Computed values

crystal & space group & measured & method & remark & result \\
\hline
Ba2 Hg1 O3 & Imm2, orthorhombic & - & DFT (r2SCAN) & - & net spin moment 0.00 μB/atom \\
Ru2Si3 & Pbcn & density 6.95 g/cm³ (orthorhombic Ru2Ge3 type, X-ray density) & r2SCAN+rVV10 & - & mass density 6.97 g/cm^3; energy relative to competing phases -19 meV per atom; cohesive energy 6.20 eV atom⁻¹ \\
Al5 P3 Te3 & P6$_3$, hexagonal & - & hybrid DFT (HSE06) & - & calculated smallest direct gap 2.06 eV; calculated band gap including spin-orbit coupling 1.99 eV \\
B20 Ca1 Mo4 Sn3 Zr8 & R$\bar{3}$m, rhombohedral & - & DFT (r2SCAN) & - & net spin moment 0.00 μB/atom \\
Cu3 O19 Pa7(10$\bar{1}$1) slab & P6$_3$/m, hexagonal & - & DFT (r2SCAN) & may be polar & specific surface energy 1.10 J m⁻² \\
Hg1 Te4 Zn3 & I$\bar{4}$2m, tetragonal & - & DFT (r2SCAN) & - & volume per atom 30.1 Å3/atom \\
Ca2 Na2 Si1 Te1 & R$\bar{3}$m, rhombohedral & - & G0W0@r2SCAN (with r2SCAN's spin-orbit coupling added) & - & calculated minimum direct band gap (G0W0+SOC) 1.73 eV; calculated G0W0+SOC direct–fundamental gap difference 0.00 eV \\
In2 Na1 Rb4 Se8 Ta1 & P4$_2$/nmc, tetragonal & - & r2SCAN+rVV10 & - & net spin moment 0.00 μB/atom \\
Ir1 O6 Y3(21$\bar{3}$4) slab & R$\bar{3}$, rhombohedral & - & r2SCAN+rVV10 & - & specific surface energy 1.61 J m⁻² \\
Ac1 B3 O6 & R$\bar{3}$c, rhombohedral & - & r2SCAN+rVV10 & - & net spin moment 0.00 μB/atom \\
BaCHF2 & P-3 & - & hybrid DFT (HSE06) & - & calculated band gap 4.99 eV \\
K2Sr14Ge3Te9 & P2 & - & hybrid DFT (HSE06) & - & calculated smallest direct gap 1.44 eV; calculated band gap including spin-orbit coupling 1.40 eV \\
Al10 Ga1 K1 S24 Zn8 & P1, triclinic & - & hybrid DFT (HSE06) & - & calculated band gap including spin-orbit coupling 4.10 eV; energy relative to competing phases 30 meV per atom \\
As1 P3 Sn2 Zn2 & C2, monoclinic & - & hybrid DFT (HSE06) & - & formation energy from the elements -0.26 eV atom⁻¹ \\
Hf2GeTe2 & Pnma & - & r2SCAN+D4 & - & G 41 GPa; elastic modulus (E) 105 GPa \\
La1 Pd6 Y1 & P4/mmm, tetragonal & - & DFT (r2SCAN) & - & K$_0$ 128 GPa \\